- amorphous InGaZnO4 of low density (4.75 g/cm³), In atom (bonded to 4 O and 1 H; to 5 O without the defect; 2.21 Å from the defect) at an O vacancy holding one H (charge -1; as H on metal; the missing O was bonded to 2 In and 1 Ga; nearest metals Ga at 1.6 Å, In at 2.3 Å, Ga at 3.3 Å, In at 3.6 Å and In at 3.7 Å): r²SCAN (remark: such values missed their lab check, which had only other elements; a learned potential made the glass; metals trap two of the electrons, and in HSE06 such forms are almost never as stable as charge +1) quadrupole coupling C_Q of ¹¹⁵In -250 MHz, field-gradient asymmetry η 0.35